DFT results

r2SCANh predicts that SrAl13Bi3Sb10Te in P3m1 has a V/N of 30 Å³ per atom.